DFT results

| Crystal | Symmetry | System | Functional | Remark | Ionization potential [eV] | expt. |
|---|---|---|---|---|---|---|
| CaOCl | - | 2D form | HISS | - | 9.2 | - |
| GaIrSrO6(11-20) surface | P312 | 10.3 Å film | DFT-PBEsol | - | 5.9 | - |
| BaSiF6(11-20) surface | R-3m | 10.8 Å film | DFT-PBEsol | - | 8.7 | - |
| Mg2Pb2SnS5 | R-3m | (11-20) surface, 7.9 Å film | DFT-r2SCAN | - | 5.1 | - |
| antifluorite Mg2Si(111) surface | - | 7.3 Å film | DFT-r2SCAN | - | 3.5 | - |
| ZnHgMg2Te4(11-20) surface | P3m1 | 9.0 Å film | DFT-PBEsol | - | 5.5 | - |
| 2H-WTe2 | - | 2D form, 1 layer | DFT (LDA) | - | 5.0 | - |
| ZrCu2S3 | P2_1/m | 2D form, 1 layer | BEEF-vdW | - | 5.6 | - |
| Mn2ZrWO8 | Cmmm | (010) surface, 10.5 Å film | HSEsol | not the ground state | 7.7 | - |
| NaGeP | P63mc | (11-20) surface, 3.6 Å film | r2SCAN+rVV10 | - | 3.7 | - |
| GaAlIn2S3Se | - | 2D form | DFT-r2SCAN | doubtful | 6.5 | - |
| NaKCsP(10-10) surface | P-3m1 | 9.0 Å film | HSE12s | - | 1.9 | - |
| CaLi2Br4(110) surface | C2/m | 8.1 Å film | TASK | - | 7.5 | - |
| ordered Cs0.8K0.2Au(110) surface | P4/mmm | 11.7 Å film | DFT-PBEsol | - | 3.0 | - |
| AlN(110) surface | P4_2/mnm | 9.4 Å film | HSE12s | - | 6.5 | AlN (P63mc): ionisation energy = 9.5 eV (air-exposed epitaxial film, unchanged after sputter and anneal, synchrotron ARUPS) |
| CdF2(110) surface | P4_2/mnm | 14.5 Å film | WC | - | 8.1 | CdF2 (Fm-3m): ionisation energy = 11.7 eV (photoemission threshold, UPS) |
| Pb4SSeTe2 | C2/m | (010) surface, 8.8 Å film | DFT-r2SCAN | - | 4.9 | - |
| RhTeBr | P3m1 | 2D form, 3 layers | DFT-r2SCAN | doubtful | 4.0 | - |
| MnCaCl6 | - | Mn(Cl)^{×} in a sheet, 32-atom cell | DFT-PBEsol | doubtful: a label or description may not fit the structure that was computed | 6.4 | - |
| MgZn4S3Te2 | R3m | (11-20) surface, 8.0 Å film | DFT (LDA) | - | 5.8 | - |
| GaYF6(001) surface | Fm-3m | 16.2 Å film | r2SCAN+D3(BJ)-ATM | - | 9.1 | - |
| CaCs2ClI3(010) surface | Immm | 9.1 Å film | DFT-HSE06 | - | 6.0 | - |
| BiSbS2I2 | Pmn2_1 | 2D form, 2 layers | DFT (LDA) | - | 5.7 | - |
| melilite-type Y2Be2SiO7(100) surface | - | 7.3 Å film | DFT-PBEsol | - | 5.8 | - |